{"formula": "Li2RaSnS4", "sg": "No. 121", "xc": "HSE", "calculated VBM–CBM gap [eV]": 3.66}